Calculated properties

Task: estimate the DFT-PBEsol result for In4Cu4BiSb3 in P-43m.
Answer: mixing energy relative to InCuSb and InCuBi in the F-43m structure 0.475 meV per atom